Computed values

Σ53 (6-41)[11-2] symmetric tilt grain boundary in fcc Ir; RPBE (remark: not checked against measurements); work of separation 3.78 J/m²
(1̄03) twin grain boundary in monoclinic HfO₂; r2SCAN (remark: not checked against measurements; a lower structure may exist; may depend on the cell's size); work of separation 2.30 J/m²
Rh2Si-terminated MnP-type RhSi(101) / 7.7 O atoms per nm² / Rh2Si-terminated MnP-type RhSi(101) junction, order bottom → top, close-packed rows parallel, leads in twin relation; PBEsol (remark: the same calculation in r2SCAN missed its lab check; an idealized interface; the parted faces rebuild; a lower structure may exist); work of separation (at the weakest cut) 2.30 J/m²
Σ19 (331)[11̄0] symmetric tilt grain boundary in CsCl-type RuAl; RPBE (remark: not checked against measurements); work of separation 3.03 J/m²
(031) twin interface in TiSi₂ (C54 structure), cell setting with a < b < c; RPBE (remark: not checked against measurements); work of separation 2.84 J/m²
the Σ33 (714)[11-2] symmetric tilt grain boundary in fcc Rh; RPBE (remark: not checked against measurements; the work of separation may be too high; may not be converged); work of separation 3.12 J/m²
Σ41 (443)[1-10] symmetric tilt grain boundary in diamond-cubic Si; r2SCAN (remark: not checked against measurements); work of separation 2.80 J/m²
C-intercalated hcp Ru(0001) / hcp Ru(0001) junction at 12.3 C atoms per nm², layers listed bottom to top, close-packed directions aligned; RPBE (remark: the same calculation in r2SCAN missed its lab check; an idealized interface); work of separation (at the weakest cut) 3.73 J/m²
Σ9 (552)/(-1-12)[1-10] asymmetric tilt grain boundary in CsCl-type NiAl; PBEsol (remark: not checked against measurements; the cut leaves faces that lie above the crystal's plain ones; may depend on the cell's size); work of separation 3.45 J/m²
Σ21 (4-21)[11-2] symmetric tilt grain boundary in rock-salt TiC; r2SCAN (remark: not checked against measurements); work of separation 3.45 J/m²
7 H atoms/nm² at the interface between MnP-type NiSi(010) and MnP-type NiSi(010), layers listed bottom to top, close-packed directions aligned; PBEsol (remark: the same calculation in r2SCAN missed its lab check; an idealized interface; the parted faces rebuild; a lower structure may exist); work of separation (at the weakest cut) 3.21 J/m²
Σ67 (337)[1-10] symmetric tilt grain boundary in diamond-cubic Ge; HSE06 (remark: not checked against measurements; a lower structure may exist; may depend on the cell's size); work of separation 1.62 J/m²
symmetrical Σ83 tilt boundary in f.c.c. aluminum with boundary plane (119) and misorientation axis [11̄0]; PBEsol (remark: not checked against measurements); work of separation 1.79 J/m²
Σ5 (110)/(7-10)[001] asymmetric tilt grain boundary in bcc Mo; PBEsol (remark: not checked against measurements); work of separation 4.52 J/m²
Σ15 (5-12)[11-2] symmetric tilt grain boundary in bcc Nb; PBEsol (remark: not checked against measurements); work of separation 3.98 J/m²
bcc Mo(110)–fcc Cu(111) heterointerface (interfacial F, Γ = 7.8 atoms/nm²), bottom-up sequence, lattice matching 11:14 (surface cells), largest strain 1.7%, in-plane rotation of close-packed rows 4° per successive crystal; RPBE (remark: the same calculation in r2SCAN missed its lab check; an idealized interface); work of separation (at the weakest cut) 1.06 J/m²
diamond-cubic C Σ17 (410)/[001] symmetric tilt GB; HSE06 (remark: not checked against measurements); work of separation 7.62 J/m²
O-decorated interface (15.5 O/nm²) between two (110)-oriented C11b WSi₂ crystals, layers listed bottom to top, close-packed directions aligned; PBEsol (remark: the same calculation in r2SCAN missed its lab check; an idealized interface; the parted faces rebuild; a lower structure may exist); work of separation (at the weakest cut) 1.88 J/m²
Σ59(553)[11̄0] symmetric tilt GB in fcc Cu; r2SCAN (remark: not checked against measurements); work of separation 2.60 J/m²
Σ59 (7-13)[11-2] symmetric tilt grain boundary in CsCl-type RhAl; RPBE (remark: not checked against measurements); work of separation 2.56 J/m²
Σ3 (112)[1-10] symmetric tilt grain boundary in bcc W; r2SCAN (remark: not checked against measurements); work of separation 6.65 J/m²
fcc Ag Σ9 (771)/(5̄5̄7) [11̄0] asymmetric tilt GB; r2SCAN (remark: not checked against measurements; a lower structure may exist); work of separation 1.60 J/m²
the (20-23) twin boundary in WC-type WC; r2SCAN (remark: not checked against measurements); work of separation 5.58 J/m²
the (21-33) twin boundary in hcp Ti; PBEsol (remark: not checked against measurements; a lower structure may exist; may depend on the cell's size; the boundary is a wide layer); work of separation 3.86 J/m²